First-principles data

PBE+D3(BJ) predicts that BiLiBr4 (R-3m) (remark: without LO-TO splitting) has a highest-frequency Γ mode without LO–TO splitting of 222 cm^-1.